At the r2SCAN+rVV10 level, Sc:AlN (layered hexagonal, held planar, 16.7 cat.% Sc, full dopant columns along [0001]) (Al₄₀Sc₈N₄₈ supercell, zero stress) shows a cell volume normalized per cation site of 20.62 Å^3 and an axial ratio of 1.267.